Within r2SCAN, Ga substituting for Cd in MgCdTe2 [R3m] (1 in 7) (remark: doubtful: the moment doesn't fit the electron count, so bands are partly filled on this k-mesh) is found to have a net spin magnetization integrated over the cell of 0.750 μ_B and a highest spin moment of any atom of 0.181 μ_B.
Within PW91, S at the Cl position in RbCsCl<sub>2</sub> [P4/mmm] (site fraction 1/16) is found to have a net spin magnetization integrated over the cell of 1 μ_B and a highest spin moment of any atom of 0.815 μ_B.
Sb at the Si position in thortveitite-type Sc<sub>2</sub>Si<sub>2</sub>O<sub>7</sub> (site fraction 1/6) was studied in PBE, where its net spin magnetization integrated over the cell equals 1 μ_B and its highest spin moment of any atom equals 0.172 μ_B.
Within r2SCAN, Cu at the Mg position (site 2 of 3) in ZnMg<sub>2</sub>O<sub>3</sub> [P-6m2] (8.33% Cu-doped) is found to have a net spin magnetization integrated over the cell of 1 μ_B and a highest spin moment of any atom of 0.662 μ_B.
Within HSE06, Cd substituting for In in a sheet of InGaSe2 (1 in 9) (remark: doubtful) is found to have a net spin magnetization integrated over the cell of 1 μ_B.
Within PBEsol, neutral interstitial Mn in ZrMnO<sub>3</sub> [R-3] (40-atom host supercell) is found to have a net spin magnetization integrated over the cell of 3 μ_B and a highest spin moment of any atom of 3.913 μ_B.
Within PBE, Mn at the Zn position (site 2 of 3) in Zn<sub>5</sub>MgO<sub>6</sub> [R3] (site fraction 1/10) is found to have a net spin magnetization integrated over the cell of 4.99 μ_B and a highest spin moment of any atom of 4.330 μ_B.
A neutral Se vacancy in MoSSe [P-3m1] (24-atom host supercell) was studied in r2SCAN+D3(BJ), where its net spin magnetization integrated over the cell equals 0.001 μ_B and its highest spin moment of any atom equals 0.000 μ_B.
A neutral N vacancy (next to 3 Al and 1 Sc) in AlScN<sub>2</sub> [P3m1] (36-atom host supercell) was studied in LDA, where its net spin magnetization integrated over the cell equals 1 μ_B and its highest spin moment of any atom equals 0.258 μ_B.
Within LDA, Ge substituting for Al in AlN [F-43m] (1 in 27) (remark: doubtful) is found to have a net spin magnetization integrated over the cell of 0.066 μ_B and a highest spin moment of any atom of 0.000 μ_B.
Within PBEsol, S at the Cl position (8-fold site) in Cs<sub>6</sub>OCl<sub>4</sub> [R-3c] (site fraction 1/16) is found to have a net spin magnetization integrated over the cell of 1 μ_B and a highest spin moment of any atom of 0.222 μ_B.
Within LDA, N substituting for O (site 1 of 8) in HfTi3O8 [Cm] (1 in 24) is found to have a net spin magnetization integrated over the cell of 1 μ_B and a highest spin moment of any atom of 0.409 μ_B.